Computed values

- (101)-oriented α-cristobalite SiO₂ with a single-silanol surface concentration of 4.9 × 10¹⁴ cm⁻², Mo atom (in C6H18MoN3; bonded to 3 N, and to O of the surface) of the adsorbed product of the step O-H* + Mo(NMe2)4 → O-Mo(NMe2)3* + HNMe2, areal coverage of 0.61 per square nanometer: r2SCAN on r2SCAN+rVV10 geometries (remark: the product may have lower forms) atoms-in-molecules (AIM) charge on Mo in the ground state 1.88 e, Bader charge of Mo with the core hole (hole charge included) 1.71 e, Bader electrons gained by the adsorbate upon core-hole creation (overestimates the charge transfer) 0.21
- aluminium nitride, defect pair of a lithium-for-aluminum substitution and a germanium-for-aluminum substitution, Q = +1, S = 1, ~C1: r2SCAN on HSE06 geometries (remark: the ground state is unsure) integrated spin density summed over all Al sites 0.00 electrons, integrated spin density summed over all Ge sites 0.00 electrons, integrated spin density summed over all Li sites 0.06 electrons, integrated spin density summed over all N sites 1.94 electrons
- amorphous InGaZnO₄ (bare surface), one impact of a neutral 35 eV Ar atom, 0° incidence, aimed 0.1 Å from the midpoint of the widest opening between the uppermost atoms, line of flight 1.13 Å from an O atom lying 1.8 Å beneath the top and 1.83 Å from a Zn atom lying 2.4 Å beneath the top, T_slab = 0 K: r2SCAN molecular dynamics (remark: one trajectory, not a mean; a learned potential made the glass) Ar projectile depth at deepest penetration (from the topmost host atom, positive downward) 3.82 Å, minimum over time of the distance from the projectile to the nearest Ga atom 2.56 Å, minimum over time of the distance from the projectile to the nearest In atom 1.79 Å, minimum over time of the distance from the projectile to the nearest O atom 1.68 Å, minimum over time of the distance from the projectile to the nearest Zn atom 1.70 Å, energy of the most energetic O recoil in the target 7.54 eV
- a single Bi adatom at a close-packed step of Rh(100): DFT-PBEsol minimum Rh distance at the step's foot 2.75 Å, atoms-in-molecules (Bader) charge at the step foot 0.48 e, Hirshfeld spin moment, absolute value, at the step's foot 0.00 μB
- SiH₂Cl₂ on Si-precovered (13.7 nm⁻²), Si-terminated NbSi₂(10-12), lateral cell area: 1.53 nm²: rev-vdW-DF2 (remark: the layer has a lower arrangement that the search missed) max. Cl-Si bond length (adsorbate) 2.07 Å, intra-adsorbate Si–H bond length 1.48 Å
- additional Ar atom in a-Ti₃₅Si₂₂N₄₃, mean value for the set of cells: r2SCAN on a learned potential's geometries (remark: a learned potential made the glass; too high, as those sites weren't relaxed in DFT) median of E_site − E_min over the other sites 3.97 eV
- transition state of the gas-phase abstraction Rh(C2H4)2(acac) + NH2 → Rh(CH3C(O)CHC(CH2)O)(C2H4)2 + NH3, doublet path; acac: acetylacetonate: ωB97X-D3(BJ) d(C–H) of the breaking bond 1.29 Å, MBO of the breaking C–H bond 0.59, length of the developing nitrogen–hydrogen bond 1.31 Å, Mayer bond order between the bond-forming N and H atoms 0.48
- gallium mononitride, defect pair of a nitrogen self-interstitial and a nitrogen self-interstitial, charge 0, C1 symmetry, local vibrational mode: the 3rd highest of 7 found about its light atoms: RPBE at r2SCAN's lattice harmonic frequency ω 974 cm⁻¹
- hafnium(IV) oxide, recoiling Hf atom, m-phase (baddeleyite), a < b < c, β = 99°, 7 oxygen neighbours, supercell of 192 atoms at 0 K, launched along [-1 0.71 -0.52], 22° from pointing at a bonded neighbour, closest approach of the path line 0.8 Å to the O atom 4.9 Å ahead, single 32.6 eV recoil event: RPBE on r2SCAN geometries (remark: not checked against measurements) stored energy E_stored of the displacement damage after structural relaxation 4.81 eV
- GaAlSb2 (P-4m2), Nb on Al's site, an ordered alloy: r2SCAN+rVV10 (remark: the spin is unsure) number of unpaired electrons (q = +1) 1, number of unpaired electrons (q = 0) 2, Nb local moment for q = +1 (PAW sphere) 0.78 μB, Nb local moment for q = 0 (PAW sphere) 1.37 μB
- initially bare tetragonal SrTiO3(001), TiO2-ended, after replacing 9.9 O per nm² by S, 1.21 nm² cell: r2SCAN+rVV10 (remark: a rebuilt layer, which a real surface needn't reach; from a provisional projection) mean Ti–O back-bond ICOHP on the unmodified surface (bonds that stay intact, surface Ti later lifted and bonded to 3 added S) -5.05 eV, mean ICOHP of unbroken Ti–O backbonds after surface modification (lifted surface Ti bound to 3 added S) -5.59 eV
- bare anatase TiO2(101), O atom (in C9H21O3Ti; bonded to C and Ti) of the adsorbed product of the step Ti(OiPr)4 → Ti(OiPr)3* + OiPr*, coverage 0.86 per nm²: r2SCAN ΔSCF on r2SCAN+rVV10 geometries (remark: not checked against measurements; the product may have lower forms) ΔEB(O 1s) relative to O bonded to C and Ti in the free TTIP molecule 0.92 eV, initial-state part of the O 1s shift (relative to O bonded to C and Ti in gaseous Ti(OiPr)4) 2.16 eV, final-state (screening) part of the O 1s shift (relative to O bonded to C and Ti in gaseous Ti(OiPr)4) -1.24 eV